DFT results

Al2CuSi2O7F2 (space group No. 62) by r2SCAN+U => average Cu Bader charge 1.28 e, average Al Bader charge 2.62 e, average Si Bader charge 3.33 e, average O Bader charge -1.62 e, average F Bader charge -0.91 e
lanthanum iron carbide (LaFeC2) (space group No. 9) by r²SCAN => Drude plasma frequency 0.47 eV, rms Fermi velocity ⟨v_F²⟩^(1/2) 1.75 ×10⁵ m/s, ρ_0λ product 419 ×10⁻¹⁶ Ω m², ω_p,min 0.41 eV, ω_p,max 0.50 eV, best-axis ρλ 367 ×10⁻¹⁶ Ω m²
Ta3W2Mo3 (space group Pmmm) by r²SCAN => ΔH_f -0.14 eV atom⁻¹
La3Ag2 intermetallic (space group No. 139) by r²SCAN => bulk modulus K 39 GPa
Nb3Ir2In3 (space group P-62m) by r²SCAN => volume-specific absorption cross-section σ_abs/V of a small sphere in H₂O (400–700 nm) 12 μm²/μm³, volume-specific absorption cross-section σ_abs/V of a small sphere in H₂O (700–1350 nm) 3.7 μm²/μm³
InAgRb2Cl6 double perovskite by r2SCAN+rVV10 => V_zz at the Rb nucleus 0.00 ×10²¹ V/m², V_zz at the Ag nucleus 0.00 ×10²¹ V/m², V_zz at the In nucleus 0.00 ×10²¹ V/m², V_zz at the Cl nucleus 13.5 ×10²¹ V/m², asymmetry parameter of the electric field gradient at Cl 0.00, absolute value of the nuclear quadrupole coupling constant of chlorine 26.6 MHz
Ga4CdP4S (space group No. 160) by r2SCAN with spin–orbit coupling => SOC-corrected r2SCAN band gap 1.88 eV
Rb10O3Br4 (space group I4/mmm) by r2SCAN with spin–orbit coupling => hole-band spin splitting 0.00 meV, valence-band spin-splitting coefficient α 0.00 eV Å, CB spin splitting 0.00 meV, coefficient α of the linear-in-k spin splitting in the conduction band 0.00 eV Å